First-principles data

DFT-PBEsol run on LuPtAl intermetallic (space group No. 62) finished: density of states within about 0.4 eV of the Fermi level = 0.469 states/eV per atom
DFT (LDA) run on NiAlS2 (nickel aluminum sulfide) (space group No. 122) finished: density of states within about 0.4 eV of the Fermi level = 0.659 states/eV per atom, spin polarisation near the Fermi level = -50.56 %, largest spin moment on one atom = 0.757 μB
DFT (r2SCAN) run on Sn3Ge7 (space group I-4m2) finished: density of states within about 0.4 eV of the Fermi level = 0.081 states/eV per atom
r2SCAN+SOC run on Ba2Pd4ZnAs3 (barium palladium zinc arsenide) (space group No. 115), Au substituting for Pd (site 2 of 3), 1/16 substitution finished: density of states within about 0.4 eV of the Fermi level = 0.458 states/eV per atom